Calculated properties

RPBE run on Ni [Fm-3m], +1.6% uniaxial strain along [001] finished: magnetic moment = 0.61 μB/atom [measured: unstrained Ni (fcc, Fm-3m): saturation moment per atom = 0.604 μB]
SevenNet-l3i5 (machine-learned potential) run on SnGeSb2Te5 [P1], ordered P1 structure with 56% unlike-atom pairs finished: volume = 33.4 Å³/atom
MS2 run on ordered In0.5Al0.5P [P-4m2] finished: volume = 22.9 Å³/atom
PET-OMat-S (machine-learned potential) run on HgP2 [P43212] finished: elastic constant C44 = 30.98 GPa, Poisson's ratio (Hill average) = 0.277, longitudinal speed of sound in a polycrystal = 3.871 km/s, transverse speed of sound in a polycrystal = 2.150 km/s, elastic Debye temperature = 247.7 K
PBE run on BaGa2As2 [P21/c], (001)-plane biaxial strain: +2.4% finished: calculated band gap = 1.04 eV
PBEsol run on HfVO4 [P21/c] finished: formation energy = -2.98 eV/atom
HSE06@PBE run on Sr2GaTaO6 [I4/m] finished: calculated smallest direct gap = 6.022 eV
MS2 run on rhombohedral BiFeO3 [R3c] (remark: not the ground state; doubtful: it includes the strain energy of another functional's geometry) finished: formation energy = -1.21 eV/atom
vdW-DF-cx run on gallium telluride, freestanding sheet finished: ionization potential = 5.25 eV
PBE+D3(BJ) run on Hf3V2Se8Te2 [P3m1], under uniaxial strain of +1.5% in the [1-100] direction finished: magnetic moment = 0.15 μB/atom
HSE06 run on ScPb2SbO6 [P4/mmm], +2.4% biaxial strain in the (100) plane finished: calculated band gap = 3.26 eV
PBE+D3(BJ) run on Ti2VS4Se2 [P3m1], (0001) plane strained biaxially by -3%, remaining dimensions unchanged finished: magnetic moment = 0.07 μB/atom
PBEsol run on WTiO4 [Cmmm], (010) plane strained biaxially by +2%, remaining dimensions unchanged finished: density of states at the Fermi level = 0.692 states/eV per atom
PBE run on ZrGeSi4N8 [R3m] finished: electron effective mass = 0.33 m_e
SCAN run on Sc3InN4 [P21/m], +1.5% uniaxial strain along [100], other dimensions held finished: hole mass (harmonic mean over directions) = 0.747 m_e
LDA run on rock-salt aluminum nitride finished: calculated band gap = 4.60 eV [measured: AlN (2H, P63mc): band gap = 6.2 eV (direct)]